Computed values

- a free-standing (0001) film of 7 cation layers cut from wurtzite (P63mc) AlN, 2×2 cell, with 3 × (OH⁻ added on the positive face and H⁺ added on the negative face), doped with 1 Y for Al per 33 Å² cell, dopants in the outermost cation layer at the polarization's negative face: PBEsol on r2SCAN+rVV10 geometries (remark: not checked against measurements; includes a lasting rearrangement of the host) solution energy (taking up rock-salt YN and giving off wurtzite AlN) 2.465 eV per Y
- a free-standing (111) film of 6 cation layers cut from monoclinic (P21/c) ZrO2, bare, doped with 2 Y for Zr and 1 O vacancy per 49 Å² cell, dopants in the middle layers: one-shot HSE06 on r2SCAN+rVV10 orbitals and geometries (remark: not checked against measurements) E_sol (from bixbyite Y2O3, releasing m-ZrO2) 0.638 eV per Y
- unsupported 6-cation-layer HfO2 (001) slab cleaved from the monoclinic P21/c phase, 2×1 cell, bare, doped with 1 Y for Hf and 1 interstitial H per 53 Å² cell, dopants in the middle layers: PBEsol on r2SCAN+rVV10 geometries (remark: not checked against measurements) E_sol relative to bixbyite Y2O3 and H2O (taken up) and monoclinic HfO2 (given off) 0.241 eV per Y, absolute change in vacuum-level offset upon doping 0.25 eV